NiRhP in P4/nmm by r²SCAN -> electrical resistivity at 300 K 19.0 μΩ cm
KLiTe in P4/nmm, p-type transport by HSE06 with spin–orbit coupling -> S (600 K, doping 1e+18 cm⁻³) 621 μV K⁻¹, S (600 K, doping 1e+19 cm⁻³) 423 μV K⁻¹, S (600 K, doping 1e+20 cm⁻³) 231 μV K⁻¹, S (600 K, doping 1e+21 cm⁻³) 96 μV K⁻¹
Mg3HgTe4 in P-43m by r²SCAN+rVV10 -> theoretical direct gap E_g^dir 1.56 eV, theoretical E_gap with SO coupling 1.32 eV
MgInGaSe₄ in I4̄ by r²SCAN+rVV10 and r²SCAN -> maximum longitudinal piezoelectric stress coefficient 0.21 C/m², maximum longitudinal piezoelectric strain coefficient 3.8 pC/N, max. piezo charge constant d (shear mode) 9.3 pC/N, magnitude of d_h 0.0 pC/N, maximum longitudinal piezoelectric voltage coefficient g_33* 47.3 mV m/N, max. thickness-mode k² 0.7 %
La₃AsO₃ in C2/m by HSE -> electronic dielectric constant 6.50, refraction index 2.55, birefringence 0.404, R (below E_g) 0.191, α_el 22.8 Å³ per formula unit
CuCd₂InS₄ in I4̄2m by r²SCAN (remark: signs depend on the cell's orientation) -> e14 coefficient 0.28 C/m², e36 coefficient 0.28 C/m²
Ta2O5 in C2/m, electrons by HSE06 with spin–orbit coupling -> S (600 K, doping 1e+18 cm⁻³) -571 μV K⁻¹, S (600 K, doping 1e+19 cm⁻³) -376 μV K⁻¹, S (600 K, doping 1e+20 cm⁻³) -201 μV K⁻¹, S (600 K, doping 1e+21 cm⁻³) -91 μV K⁻¹
Sr₄ZrTi₃O₁₂ in Pmmm, electron transport by r²SCAN with spin–orbit coupling -> S (900 K, doping 1e+18 cm⁻³) -753 μV K⁻¹, S (900 K, doping 1e+19 cm⁻³) -555 μV K⁻¹, S (900 K, doping 1e+20 cm⁻³) -357 μV K⁻¹, S (900 K, doping 1e+21 cm⁻³) -168 μV K⁻¹
Na₆MnTe₄ in P6₃mc by r²SCAN+rVV10 and HSE06 -> maximum longitudinal piezoelectric stress coefficient 0.36 C/m², maximum longitudinal piezoelectric strain coefficient 20.7 pC/N, max. piezo charge constant d (shear mode) 23.6 pC/N, magnitude of d_h 6.0 pC/N, maximum longitudinal piezoelectric voltage coefficient g_33* 226 mV m/N, max. thickness-mode k² 5.3 %
costibite CoSbS, electron transport by r²SCAN with spin–orbit coupling (remark: The undoped crystal's own electrons and holes change the coefficient by 10 μV/K or more up to 10²⁰ per cm³ at 300 K, up to 10²⁰ at 600 K and up to 10²¹ at 900 K, and the second set's often at heavier doping and lower temperature too. Those values, of which some even have their sign reversed, hang on the overlap, and on giving electrons and holes the same relaxation time. r2SCAN can close a real gap. HSE06 gives these bands a gap of 0.58 eV) -> S (600 K, doping 1e+18 cm⁻³) 8 μV K⁻¹, S (600 K, doping 1e+19 cm⁻³) 2 μV K⁻¹, S (600 K, doping 1e+20 cm⁻³) -57 μV K⁻¹, S (600 K, doping 1e+21 cm⁻³) -112 μV K⁻¹
YNi₆Si₄ in P6̄m2 by r²SCAN -> unscreened plasma frequency 3.5 eV, rms Fermi velocity 0.34 ×10⁶ m/s, logarithmic average phonon frequency ω_log 23 meV, coupling-weighted RMS phonon energy 28 meV, λ⟨ω²⟩ 240 meV², energy below which phonons contribute 50% of the EPC constant λ 22 meV
ReGaSi in P4/nmm, p-type transport by r²SCAN with spin–orbit coupling (remark: The undoped crystal's own electrons and holes change the coefficient by 10 μV/K or more up to 10¹⁸ per cm³ at 300 K, up to 10¹⁹ at 600 K and up to 10²⁰ at 900 K, and the second set's often at heavier doping and lower temperature too. Those values hang on the gap, and on giving electrons and holes the same relaxation time. HSE06 gives these bands a gap of 0.63 eV) -> S (300 K, doping 1e+18 cm⁻³) 429 μV K⁻¹, S (300 K, doping 1e+19 cm⁻³) 249 μV K⁻¹, S (300 K, doping 1e+20 cm⁻³) 85 μV K⁻¹, S (300 K, doping 1e+21 cm⁻³) 20 μV K⁻¹
MgHfIrAl in F4̄3m by r²SCAN -> maximum TSM electromechanical coupling k² 4.2 %, maximum e_31,f of a clamped film 1.21 C/m², maximum energy harvesting figure of merit 5.0 GPa
antiperovskite Ca₃SnO, O 1s level, reference: IrO2, in space group 136 by r²SCAN -> binding energy below the valence band edge 530.47 eV, XPS binding energy shift 0.47 eV, initial-state term of the binding energy shift ΔE_B -0.41 eV, relaxation contribution to the binding energy shift 0.88 eV
Ga₇BN₈ in Cm by r²SCAN -> conduction band edge slope dE_c/dT at 300 K with fixed lattice parameters -0.17 meV/K, zero-point renormalization of the conduction band minimum at fixed lattice parameters -105 meV, CB edge energy shift ΔE_c at 300 K excluding lattice expansion -132 meV
luzonite Ga₃AlAs₄ in P4̄3m by r²SCAN -> mean Ga on-site force constant 151 N/m, mean Al on-site force constant 165 N/m, mean As on-site force constant 180 N/m
LaTeF in P6₃/mmc, at a temperature of 600 K by r²SCAN -> third-order force as a percentage of the second-order force for classical thermal displacements 23, four-phonon share of heat-carrying phonon scattering in per cent 22, wave-like tunneling share of κ_L in percent 6
Mg5NiO6 in C2/m by r²SCAN+U -> mean Mg on-site force constant 192 N/m, mean Ni on-site force constant 206 N/m, mean O on-site force constant 199 N/m
YAg₂Si₂ in I4/mmm by r²SCAN -> unscreened plasma frequency 4.4 eV, rms Fermi velocity 0.86 ×10⁶ m/s, total density of states at E_F (spin up + spin down) 0.19 per eV per atom, dimensionless electron–phonon coupling (EPC) strength λ 0.20, transport electron-phonon coupling constant 0.21, phonon energy at which the cumulative transport electron-phonon coupling reaches half its total 15 meV
LiSr₂(CN₂)I₃ in Fd3̄m by r²SCAN -> phonon free energy at 50 K 52 meV/atom, phonon free energy at 100 K 47 meV/atom, phonon free energy at 200 K 24 meV/atom, phonon free energy at 298 K -8 meV/atom, phonon free energy at 600 K -145 meV/atom, phonon free energy at 1000 K -384 meV/atom
LiCeO2 in P21/c by r²SCAN+U -> total magnetic moment per atom 0.25 μ_B/atom
alpha-LiGaO2 in R-3m by r²SCAN -> root-mean-square displacement of Li along one axis at 298 K 0.119 angstrom, root-mean-square displacement of Ga along one axis at 298 K 0.061 angstrom, root-mean-square displacement of O along one axis at 298 K 0.068 angstrom
InAlSb₂ in P4̄m2, p-type transport by r²SCAN with spin–orbit coupling (remark: The undoped crystal's own electrons and holes change the coefficient by 10 μV/K or more up to 10¹⁸ per cm³ at 900 K, and the second set's often at heavier doping and lower temperature too. Those values hang on the gap, and on giving electrons and holes the same relaxation time. r2SCAN usually makes a gap too narrow. HSE06 gives these bands a gap of 1.02 eV) -> S (300 K, doping 1e+18 cm⁻³) 334 μV K⁻¹, S (300 K, doping 1e+19 cm⁻³) 186 μV K⁻¹, S (300 K, doping 1e+20 cm⁻³) 87 μV K⁻¹, S (300 K, doping 1e+21 cm⁻³) 27 μV K⁻¹
Ba₂Sc₂O₅ in Ima2 by r²SCAN -> root mean square displacement (RMSD) of O along the crystallographic a axis at 298 K 0.091 angstrom, u_rms(O) along b at 298 K 0.094 angstrom, r.m.s. amplitude of thermal vibration of O along the c-axis at T = 298 K 0.098 angstrom